Calculated properties

| Crystal | System | Functional | ZPVE correction to ΔE‡ referenced to the adsorbed reactants [eV] | Zero-point correction to ETS − E(separated reactants) [eV] | ZPE correction to the pre-reaction adsorption energy [eV] | Change in zero-point energy from isolated reactants to isolated products [eV] |
|---|---|---|---|---|---|---|
| silicon (111) surface with one Si–H bond per top-layer atom | reaction Si-H* + AlCl3 → Si-AlCl2* + HCl (ligand exchange on a hydrogen-ended surface), lateral cell size 1.15 nm² | r2SCAN+rVV10 | -0.08 | -0.08 | 0.00 | -0.05 |